GePbC2 (P3m1), at 4 GPa by rev-vdW-DF2 → density of states N(E) averaged over approximately E_F ± 0.4 eV 0.126 states/eV per atom
H4CrO2I2 (Pmna), at 2.5 GPa by r2SCAN+rVV10 → magnetic moment 0.44 μB/atom
rhombohedral perovskite BiAlO3, under uniaxial strain of -1.2% in the [11-20] direction by DFT-r2SCAN → CBM effective mass 0.37 m₀
HfSTe (R-3m) by rev-vdW-DF2 → formation energy -1.26 eV/atom